Computed values

Formula  Space group  Case  Functional  Remark  Result  measured
Y3In5S12  P21/m  -  r2SCAN meta-GGA  -  r2SCAN high-frequency relative permittivity 7.01  -
monoclinic NiRhSb6  C2/m  -  r2SCAN meta-GGA  -  net magnetic moment μ 0.00 μB per atom  -
monoclinic KBa2I5  P21/c  -  an estimate of Ce³⁺'s light (r2SCAN+U ΔSCF and a learned potential's force constants, scaled to measurement)  -  estimated E_em (Ce³⁺, 5d→4f) 3.14 eV  -
orthorhombic Hf4O(010) slab  Cmce  -  r2SCAN+rVV10  -  work function φ 3.81 eV  -
orthorhombic Cu2SnSe2S(100) slab  Cmc21  -  r2SCAN meta-GGA  -  γ_surf 0.21 J m⁻²  -
HgCd3  P63/mmc  -  r2SCAN meta-GGA  -  elastic shear modulus 12 GPa; elastic modulus 32 GPa  -
Ba5(AsO4)3F apatite  -  -  r2SCAN+rVV10  -  enthalpy of formation -2.69 eV per atom  -
MgCdSi2P4  I-4  -  HSE06 hybrid DFT  -  calculated E_g^dir 2.11 eV; calculated band gap including spin-orbit coupling 2.10 eV  -
perovskite KZnF3  Pm-3m  -  r2SCAN+rVV10  -  elastic shear modulus 41 GPa; elastic modulus 108 GPa  shear modulus 39.2 GPa (cubic perovskite, 295 K, Hill average of measured single-crystal elastic constants, ultrasonic pulse)
Mg4(CN2)N2  Pnma  -  r2SCAN meta-GGA  no self-trapped carrier was found  self-trapping energy E_ST of a hole 0.00 eV  -
triclinic Mn24ClF47  P1  -  r2SCAN+U  -  incompressibility 79 GPa  -
tetragonal CaPd2Au4  I4/mmm  -  r2SCAN meta-GGA  -  calculated density 13.32 g/cm3; decomposition energy ΔE_d (compound minus competing phases) -13 meV per atom; cohesive energy of the solid 3.86 eV per atom; D(E_F) 0.33 per eV per atom  -
Mg3BiSb  P3m1  (10-12) surface  r2SCAN+rVV10  -  γ_surf 0.54 J m⁻²  -
orthorhombic Nb4GaC2  Cmcm  -  DFT (PBEsol)  -  V/N 13.7 Å³ per atom  -
EuI3  Cmcm  -  HSE06 hybrid DFT  -  calculated energy gap 0.00 eV  -
tetragonal TiW7  P4/mmm  -  r2SCAN+rVV10  53% if the elements aren't told apart  percentage area of the main crystallographic form in the equilibrium habit 34 %  -